Simulation summary

| compound | system | theory | remark | result |
|---|---|---|---|---|
| Sb on Ru's site in amorphous Ru46W28N26 | mean over sites | r²SCAN | not checked against measurements; a learned potential made the glass; only 1 site gave a value; sites were chosen for an easy hop of the host's atom | E$_{bind}$ to an adjacent Ru vacancy (> 0 for attraction) 0.47 eV |
| Ag-for-Ru substitution in amorphous Ru$_{46}$W$_{28}$N$_{26}$ | averaged over sites | PBEsol on r2SCAN geometries | not checked against measurements; a learned potential made the glass; only 1 site gave a value; sites were chosen for an easy hop of the host's atom | E$_{bind}$ to an adjacent Ru vacancy (> 0 for attraction) 0.79 eV; hopping barrier to a neighbouring vacant Ru site 0.08 eV |